Simulation summary

Calculations on SiAs₂Se₄ (P4₂/m) with HSE06 yield a calculated Eg of 2.2 eV.
With HSE06, we obtain for Mg₃BaLiK₂CsF₁₂ (Cmcm) a calculated Eg of 7.3 eV.
Calculations on Li6PbZnGa4F24 (P312) with HSE06 yield a calculated Eg of 5.5 eV.
With HSE06, we obtain for Na₈GdGa₆Ge₅O₂₄(CH₄)(BH₄) (P2) a calculated Eg of 4.7 eV.
Calculations on Zn₈I₂O₁₅ (P-31m) with HSE06 yield a calculated Eg of 2.0 eV.
With HSE06, we obtain for Ge₂P₂Se₆ (R-3) a calculated Eg of 1.6 eV.
Calculations on CdAlSbSe (R3m) with DD-r²SCANH with spin-orbit coupling yield a calculated Eg of 1.3 eV.
Calculations on Mg₃N₆Te₂ (R-3) with r²SCAN+rVV10 yield a calculated Eg of 2.3 eV.
Calculations on Cu₂Mg₂Ba₃P₄ (P-3m1) with HSE06 yield a calculated Eg of 0.8 eV.
With r²SCAN+rVV10, we obtain for Cu₂SiSe₃ (Cc) a calculated Eg of 0.7 eV.
Calculations on Sn₃GaMnAg₇Te₄Se₈ (P1) with HSE06 yield a calculated Eg of 1.0 eV.
With r²SCAN+rVV10, we obtain for La2Cu2Te3Se (P21) a calculated Eg of 0.8 eV.
Calculations on Sn₂BaAs₂ (R-3m) with HSE06 yield a calculated Eg of 0.0 eV.
With HSE06 with spin-orbit coupling, we obtain for Bi2S3 (Fddd) a calculated Eg of 0.9 eV. In the lab, Bi2S3 (Pnma) shows a band gap of 1.3 eV (direct).
Calculations on Bi₄IrMn (P2₁2₁2) with r²SCAN+rVV10 yield a calculated Eg of 0.0 eV.
Calculations on Ge₃MoTe₃O₂F₁₆ (C2) with DD-r²SCANH with spin-orbit coupling yield a calculated Eg of 3.7 eV.
With HSE06, we obtain for Lu₂Ca₂Si₂O₉ (P2₁/c) a calculated Eg of 6.3 eV.
With HSE06, we obtain for Pa₃SmNd₂O₁₂ (Imma) (remark: 4f levels left out) a calculated Eg of 4.4 eV.
With r²SCAN+rVV10, we obtain for KNaBa5Sc4Sn4 (I4mm) a calculated Eg of 0.0 eV.
With HSE06, we obtain for Ba4Sr5Mn8TiO27 (R3m) a calculated Eg of 3.6 eV.
Calculations on Nb₂CeC₃ (P-3m1) with r2SCAN yield a calculated Eg of 0.0 eV.
With r2SCAN, we obtain for K2Si4O9 (P63/m) a calculated Eg of 5.6 eV.
With HSE06, we obtain for ordered GeTe₀.₅Se₁.₅ (C2) a calculated Eg of 1.7 eV.
Calculations on CsPaO3 (Pm-3m) with r²SCAN+rVV10 yield a calculated Eg of 3.2 eV.
Calculations on SnMoO4F2 (P-1) with HSE06 yield a calculated Eg of 4.7 eV.
With HSE06+D3, we obtain for Cs5AsSe4 (P21) a calculated Eg of 2.4 eV.
Calculations on MoTeSe (P6₃mc) with HSE06 yield a calculated Eg of 1.1 eV.
Calculations on InBe₃₁AsTe₃₁ (Cm) with HSE06 yield a calculated Eg of 2.4 eV.
Calculations on FeMn₆NbAs₂ (P4mm) with r2SCAN yield a calculated Eg of 0.0 eV.
With HSE06, we obtain for Nb₃AgSe₆ (Cmc2₁) a calculated Eg of 0.0 eV.
Calculations on Ti₈Ge₁₆O₄₇Se (P1) with HSE06 yield a calculated Eg of 3.3 eV.
Calculations on Cd2Si3Se8 (P-4) with HSE06 yield a calculated Eg of 2.8 eV.